Calculated properties

r²SCAN gives a near-interface H_i at the GaN(0001)/Al₂O₃ interface (5.1 Å inside GaN from interface 2, where its N face (0001̄) meets Al₂O₃, charge +1 geometry bonded to 1 N, charge -1 geometry bonded to 3 Ga) (remark: one site in one model; the same calculation in HSE06 missed its lab check) a defect transition level (+1/-1) above E_V of GaN of 2.32 eV.

TASK predicts that a vacant O site near the interface of SiO₂ on both polar faces of GaN (SiO₂/GaN interface #1 (Ga-polar, (0001)), 4.4 Å on the amorphous SiO₂ side, bonded to 2 Si) (remark: one site in one model; one charge is only metastable; the defect moves or rebonds away from this site; not converged with the cell's size; the same calculation in HSE06 missed its lab check) has a defect transition level (+2/0) above E_V of GaN of 3.56 eV.

r²SCAN gives the H interstitial at Si₃N₄/polar GaN interfaces (5.4 Å into the GaN from interface 2, the N face, (000-1), of GaN against Si3N4, bonded to 1 Ga + 1 N at charge +1, bonded to 3 Ga at charge -1) (remark: one site in one model; a metastable level in HSE06; the H stays a proton, with its electrons on the stack's own atoms; the same calculation in HSE06 missed its lab check) a defect transition level (0/-1) above E_V of GaN of 1.48 eV.